First-principles data

Crystal; Space group; Case; Functional; Result; measured
marcasite-type RuAs2; Pnnm; -; GGA-PBEsol; softest optical mode frequency at q = 0 (negative if unstable) 128.6 1/cm; -
Li3Cd; Fm-3m; -; revPBE; softest optical mode frequency at q = 0 (negative if unstable) 156.5 1/cm; -
Ti3Mo4; C2/m; -; PET-OMAD-S (machine-learned potential); softest optical mode frequency at q = 0 (negative if unstable) 122.5 1/cm; -
fluorite-type CuAl2; -; -; GGA-PBE; softest optical mode frequency at q = 0 (negative if unstable) 255.8 1/cm; -
gray antimony (Sb); -; -; r²SCAN; softest optical mode frequency at q = 0 (negative if unstable) 112.3 1/cm; -
Ga5SbP4As2; Cm; -; GFN1-xTB (tight binding); softest optical mode frequency at q = 0 (negative if unstable) 39.87 1/cm; -
InGaAl2Se6; R3; -; GGA-PBEsol; softest optical mode frequency at q = 0 (negative if unstable) 70.63 1/cm; -
ScAlN2; P4/mmm; biaxially strained by +1.6% in the (110) plane, cell otherwise fixed; GGA-PBE; softest optical mode frequency at q = 0 (negative if unstable) -48.43 1/cm; -
pyrite IrO2; -; biaxially strained by +2% in the (111) plane, cell otherwise fixed; GGA-PBEsol; softest optical mode frequency at q = 0 (negative if unstable) 178.9 1/cm; -
Cd3S2Se; P-3m1; -; PET-OMAD-S (machine-learned potential); softest optical mode frequency at q = 0 (negative if unstable) 59.57 1/cm; -
Pt2Ni2GeSi3; Pm; -; PET-OMat-S (machine-learned potential); softest optical mode frequency at q = 0 (negative if unstable) 74.30 1/cm; -
AlGaO3; R3c; biaxially strained by +2% in the (11-20) plane, cell otherwise fixed; GGA-PBEsol; "softest optical mode frequency at q = 0 (negative if unstable) 174.3 1/cm; ε∞ (isotropic average) 3.891; mean long-wavelength refractive index 1.973"; -
ZrP2S6; Fdd2; -; MACE-MPA-0 (machine-learned potential); softest optical mode frequency at q = 0 (negative if unstable) 26.10 1/cm; -
CdCl2-type CoCl2; -; -; rev-vdW-DF2; softest optical mode frequency at q = 0 (negative if unstable) 158.6 1/cm; -
In2PAs; P-4m2; +1.5% equibiaxial strain in (001); GGA-PBEsol; softest optical mode frequency at q = 0 (negative if unstable) 57.66 1/cm; -
In3GaP4; P-4m2; -0.8% equibiaxial strain in (001); MACE-MPA-0+D3(BJ) (machine-learned potential); softest optical mode frequency at q = 0 (negative if unstable) 60.34 1/cm; -
Ge3Si; P3m1; -; r²SCAN; softest optical mode frequency at q = 0 (negative if unstable) 51.51 1/cm; -
GeScSbTe4; I-4m2; -; PET-OMat-S (machine-learned potential); softest optical mode frequency at q = 0 (negative if unstable) -105.6 1/cm; -
D022 TiAl3; -; -; GGA-PBE; softest optical mode frequency at q = 0 (negative if unstable) 195.2 1/cm; -
Cu2HgCl4; I-42m; -; GGA-PBEsol; softest optical mode frequency at q = 0 (negative if unstable) 30.02 1/cm; -
Ta3Nb3Si2; R32; -; MACE-MPA-0 (machine-learned potential); softest optical mode frequency at q = 0 (negative if unstable) 95.28 1/cm; -
Ag3Cu3N2; P-4m2; -; GGA-PBE; softest optical mode frequency at q = 0 (negative if unstable) 13.09 1/cm; -
CuAgCl2; P-4m2; 1 GPa; PBE+D4; softest optical mode frequency at q = 0 (negative if unstable) -62.45 1/cm; -
Cu9In2Sn; P-3m1; -; PET-OMat-S (machine-learned potential); softest optical mode frequency at q = 0 (negative if unstable) 63.49 1/cm; -
InBPAs; Pmm2; -; r²SCAN; softest optical mode frequency at q = 0 (negative if unstable) 90.28 1/cm; -
D022 MoAl3; -; -; GGA-PBEsol; softest optical mode frequency at q = 0 (negative if unstable) 197.7 1/cm; -
BiRuO3; R3c; -; SevenNet-l3i5 (machine-learned potential); softest optical mode frequency at q = 0 (negative if unstable) 80.13 1/cm; -
Cs2VPbCl6; Fm-3m; lattice parameters set to Cs2VPbBr6 values; GGA-PBEsol; softest optical mode frequency at q = 0 (negative if unstable) 17.76 1/cm; -
HfO2; P42/nmc; -1.5% biaxial strain in the (110) plane; GGA-PBE; "softest optical mode frequency at q = 0 (negative if unstable) 75.91 1/cm; ε∞ (isotropic average) 5.054"; unstrained HfO2 (phase not stated): electronic permittivity = 4 (refractive index squared)
Ni2ZnC; Fm-3m; -; GGA-PBEsol; softest optical mode frequency at q = 0 (negative if unstable) -259.5 1/cm; -
Sn4Ge3Si5; Cm; -; GFN1-xTB (tight binding); softest optical mode frequency at q = 0 (negative if unstable) -36.14 1/cm; -
HgZn3S3Se; P3m1; -; GGA-PBE; softest optical mode frequency at q = 0 (negative if unstable) 30.22 1/cm; -